DFT results

* orthorhombic Ti2CoRuPt2Al2 (C222): rSCAN (remark: doubtful: it includes the strain energy of another functional's geometry) alloy formation enthalpy from the I-4m2 parent compounds TiCoPtAl and TiRuPtAl -24.06 meV per atom